Simulation summary

HfTiC2 [R-3m], (10-14) surface by RPBE => E$_{ads}$(O) from RPBE -0.021 eV
monoclinic Ba$_2$F$_8$Nb [Cm, #8] by DFT (r2SCAN) => highest magnetic moment on any atom 0.49 μ_B, μ$_{0M}$ 0.00 T, min(E$_{non}$-FM) − E$_{FM}$ -11 meV per magnetic atom
ScHf3Zr2 [P-62m], (11-22) surface by DFT (r2SCAN) => surface energy 1.94 J/m^2
LiInTeSe [I212121] by r2SCAN+rVV10 => magnetic moment per atom 0.00 μ_B/atom
CaB2C2 [I4/mcm] by DFT (r2SCAN) => shear elastic modulus 103 GPa, Young's modulus (Y) 248 GPa
tetragonal Bi$_3$Ca$_5$O [I4/mcm, #140] by HSE06 with spin-orbit coupling => calculated E$_{gap}$ 0.00 eV
orthorhombic NiSiTi [Pnma, #62] by DFT (r2SCAN) => average formation energy E$_f$ for a vacancy set 2.48 eV
orthorhombic As$_4$S$_3$ [Pnma, #62], hydrogen interstitial defect (H$_{i}$) by the study of a defect (r2SCAN+rVV10, against HSE06's band edges) => defect formation energy E$_f$ (E$_F$ at midgap, most favorable chemical potentials) 1.71 eV
monoclinic KNO$_2$ [P2$_1$/c, #14] by DFT (r2SCAN) => magnetic moment per atom 0.00 μ_B/atom
tetragonal As$_2$Ni$_4$Y [P4$_2$/mnm, #136] by DFT (LDA) => ρ 8.50 g/cm3, DOS at the Fermi level 0.68 per eV per atom
rhombohedral AgAsGeSe [R3m, #160] by DFT (r2SCAN) => magnetic moment per atom 0.00 μ_B/atom
In7GaP8 [F-43m] by hybrid DFT (HSE06) => calculated E$_{gap}$ with SO coupling 1.37 eV
cubic CdMg$_3$O$_4$ [P-43m, #215] by r2SCAN+rVV10 => mean atomic volume 12.8 Å^3/atom
tetragonal InScZr$_2$ [P4/mmm, #123], (111) surface by r2SCAN+rVV10 => electron work function 4.04 eV
hexagonal AsAuSr [P6$_3$/mmc, #194] by DFT (r2SCAN) => bulk elastic modulus 63 GPa
Sr2FeCrAsO3 [P4/nmm], (101) surface by DFT (r2SCAN) => surface energy 1.07 J/m^2